First-principles data

formula, symmetry, case, method, remark, minimum Ru–Ru distance at maximum stress among atoms that are neighbors in the unstrained crystal [Å], longest Ru–Ru bond length at peak stress (bonds as defined in the unstrained crystal) [Å]
Ru (ruthenium), Fm-3m, pure shear stress on the (001) plane in the [110] direction, r2SCAN, past the first instability in r2SCAN, 2.57, 2.95